Simulation summary

With GFN1-xTB (tight binding), we obtain for 15R-SiC (space group R3m, No. 160) a hole mass (harmonic mean over directions) of 1.035 m_e. In experiments on SiC (4H, P63mc), the hole mass is 1 m_e (density-of-states).
With PET-MAD-S 1.6+D3(BJ) (machine-learned potential), we obtain for trigonal Hf$_{2}$ZrSn$_{2}$Se$_{10}$ (space group P$\bar{3}$m1, No. 164) (under biaxial strain of -2% in the (0001) plane) a volume of 25.0 Å³ per atom.
Calculations on monoclinic YScN$_{2}$ (space group C2/m, No. 12) (uniaxial strain ε = -1.5% along [010]) with r²SCAN yield a longest distance from Y to its first shell of neighbours of 2.426 Å and a mean transverse strain of 0.295 %.
With r²SCAN, we obtain for TiPdSi (space group P63mc) a density of states within about 0.2 eV of the Fermi level of 0.353 states/eV per atom, a shear modulus (Hill average) of 69.56 GPa, a Young's modulus (Hill average) of 182.1 GPa, an energy relative to the Pnma structure of 121.7 meV/atom, a Poisson's ratio (Hill average) of 0.309 and a longitudinal speed of sound in a polycrystal of 6.149 km/s.
With PBEsol, we obtain for trigonal ScInAl$_{2}$N$_{4}$ (space group P3m1, No. 156) a bulk modulus of 165 GPa.
With r²SCAN, we obtain for Mn2IrRh2PtAl2 (space group I-4) a density of 11.36 g/cm³, a mean distance to the nearest neighbour of 2.606 Å, a lattice constant a of 6.044 Å and a lattice constant c of 12.12 Å.
Calculations on monoclinic Ga$_{4}$AlSb$_{5}$ (space group Cm, No. 8) (under biaxial strain of +0.8% in the (11$\bar{2}$0) plane) with PBEsol yield a volume of 29.0 Å³ per atom.
Calculations on Fe2PtPd3Ni2 (space group Pmmm) with PET-OMat-S (machine-learned potential) (remark: without LO-TO splitting) yield a highest zone-center phonon of 223 cm⁻¹.
Calculations on rhombohedral La$_{2}$ZnPtO$_{6}$ (space group R$\bar{3}$, No. 148) with HSE06 (remark: doubtful: it includes the strain energy of another functional's geometry) yield a formation energy of -2.33 eV per atom.
With MACE-MPA-0 (machine-learned potential), we obtain for WCuAl (space group Imma) (remark: without LO-TO splitting) a highest zone-center phonon of 503 cm⁻¹.
Calculations on Pr2Hf2O5S2 (space group I4/mmm) with MACE-MPA-0 (machine-learned potential) yield a formation energy of -3.26 eV per atom.
With PBEsol, we obtain for tetragonal Ba$_{2}$RuFeO$_{6}$ (space group P4/mmm, No. 123) (ordered P4/mmm structure with 33% unlike-atom pairs) a magnetic moment of 0.44 μB per atom.
With SCAN+rVV10, we obtain for tetragonal Ni$_{2}$CuIn (space group P4/mmm, No. 123) a formation energy of -0.05 eV per atom.
With PBEsol, we obtain for Ba2GeO4 (space group I4/mmm) a formation energy of -2.43 eV per atom.
Calculations on monoclinic NaMn$_{3}$O$_{6}$ (space group C2/m, No. 12) with CHGNet 0.3.0 (machine-learned potential) yield a volume of 13.1 Å³ per atom.
Calculations on rhombohedral La$_{2}$GeCl$_{2}$ (space group R$\bar{3}$m, No. 166) (under biaxial strain of +0.8% in the (0001) plane) with HSE06+D3 yield a computed band gap of 0.83 eV.
Calculations on cubic SnO$_{2}$ (space group Pa$\bar{3}$, No. 205) (sheared by +3.38% between the [110] and [001] axes) with revTPSS yield a computed band gap of 1.08 eV. Experimentally, unstrained SnO2 (phase not stated) has a band gap of 3.5 eV (before swift heavy ion irradiation).
With r²SCAN, we obtain for In5C3N (space group P63mc) a volume of 16.8 Å³ per atom.
With DD-RSH-CAM, we obtain for cubic LiZrRhPb (space group F$\bar{4}$3m, No. 216) a computed smallest direct gap of 2.080 eV.
Calculations on trigonal Zr$_{6}$N$_{6}$TeS$_{2}$ (space group P$\bar{3}$1m, No. 162) with PET-MAD-S 1.6 (machine-learned potential) yield a volume of 15.4 Å³ per atom.
Calculations on monoclinic HfPt$_{2}$Se$_{4}$Te$_{2}$ (space group Cm, No. 8) (under biaxial strain of -2% in the (001) plane) with r2SCAN+D3(BJ) yield a density of states within about 0.2 eV of the Fermi level of 0.170 states/eV per atom, an energy relative to the unstrained cell of 8.380 meV/atom and a mean in-plane stress, positive in tension of -2.625 GPa.
Calculations on hexagonal TiNb$_{2}$AlC$_{2}$ (space group P6$_{3}$/mmc, No. 194) with r²SCAN yield a volume of 13.1 Å³ per atom.
With HSE06, we obtain for H-type La$_{2}$Si$_{2}$O$_{7}$ (uniaxial strain ε = +1.6% along [010]) a computed band gap of 6.81 eV.
Calculations on tetragonal CaCoNiSi$_{2}$ (space group P4$_{2}$/mmc, No. 131) with PBEsol yield a bulk modulus of 119 GPa.